Calculated properties

Task: estimate the rVV10 result for BrI3Mg2 (Pm).
Answer: ΔEf -1.49 eV/atom